First-principles data

PET-OMat-S (machine-learned potential) run on ordered In₀.₂₅Ga₀.₇₅ (space group I4/mmm) finished: formation energy per atom = 0.05 eV atom⁻¹
MACE-MPA-0 (machine-learned potential) run on AlAuHf (space group P6̄2m) finished: formation energy per atom = -0.56 eV atom⁻¹